First-principles data

| Crystal | Symmetry | Theory | Atomic volume [Å^3/atom] |
|---|---|---|---|
| Ba$_2$TlIO$_6$ | R$\bar{3}$ | r²SCAN | 17.1 |
| ZnCdHgO$_3$ | P1 | r²SCAN | 15.0 |
| Sb$_3$PS$_2$Se$_4$ | Cm | HSE06+D3(BJ) | 24.1 |
| BaSrF2 | C2/m | r²SCAN | 28.4 |